When a single W adatom on Cu(111) with Pt in a quarter of its top layer is calculated with transition-state theory on RPBE with r²SCAN+rVV10's prefactor (remark: not checked against measurements; the adatom is metastable, as it's lower once it enters or rearranges the surface; the added element's arrangement is assumed; the prefactor is assumed, and may be tenfold off), the rate per path of exchange with a surface atom (25 °C) is 3.3 s⁻¹, the rate per path of exchange with a surface atom (100 °C) is 720 s⁻¹, the rate per path of exchange with a surface atom (250 °C) is 330000 s⁻¹ and the rate per path of exchange with a surface atom (400 °C) is 1e+07 s⁻¹.

We ran transition-state theory on RPBE with r²SCAN+rVV10's prefactor on an isolated Ru adatom on Au(111) under 3% biaxial tensile strain (remark: not checked against measurements; the adatom is metastable, as it's lower once it enters or rearranges the surface; probably depends on the cell's size; the prefactor is assumed, and may be tenfold off) and found that its rate per path of exchange with a surface atom (25 °C) is 9.2e+10 s⁻¹.